DFT results

| formula | case | method | remark | result |
|---|---|---|---|---|
| amorphous GeSe2 | reaction Ge-Se + H2O → Ge-OH + H-Se of one molecule with one Ge-Se bond, at one 2.34 Å bond picked for a low transition state, with the attacked Ge bonded to 4 Se, and the leaving Se to 2 Ge at an angle of 103° to the bond | rev-vdW-DF2 on r2SCAN+rVV10 geometries | not checked against measurements; a learned potential made the glass | insertion energy of the intact molecule from the gas phase to a site beside the bond in the empty glass 0.01 eV |
| aqueous [Pd(CH2N5)(CH3N5)(OH)(H2O)] | square planar, singlet, ligand bound by 2 ring N, protonated at ring N; ligand, in any protonation state: 5-aminotetrazolate | ωB97M-V/SMD//B3LYP-D4 with no outer waters | - | IAO charge on Pd 0.92 e; CH3N5 ligand charge (IAO) 0.19 e; CH2N5 ligand charge (IAO) -0.64 e; q_IAO(OH ligand) -0.58 e; net IAO charge on the coordinated water molecule 0.11 e; maximum hydrogen IAO charge 0.437 e |
| migration of the N atom deeper into C54-type TiSi2 at its Si-terminated (111) surface | axes a < b < c, the most weakly bound atom of an adsorbed layer of 4.4 N atoms/nm² (3 per cell), with the others left on the surface, from its most stable site up to 2.15 Å deep to that 2.15 to 4.3 Å deep | BEEF-vdW on rescaled rev-vdW-DF2 geometries | not checked against measurements; the clean surface is partly reconstructed; a lower route may have been missed; not the effective barrier, as the route passes a lower minimum that would trap the atom | energy of the saddle point relative to the starting site, without zero-point energy 1.44 eV |
| bare monoclinic HfO2(001) | surface O atom (bonded to 2 Hf, and to N of the adsorbate; 0.3 Å below the adsorbate-free surface's top heavy atom) beside intact adsorbed N2O, coverage 0.95 per nm² | r2SCAN ΔSCF on r2SCAN+rVV10 geometries | its lab check passed, but had no case like this; the surface is metastable, as it has a lower form | O 1s BE (vs. E_vac of the adsorbate-free surface, one-point calibration to experiment) 538.06 eV; oxygen 1s core-electron binding energy shift (ΔCEBE) from the same level in the substrate 2.01 eV; initial-state part of BE(O 1s) − BE(substrate O 1s) 1.67 eV; final-state contribution to the O 1s core-level shift relative to the substrate peak 0.34 eV |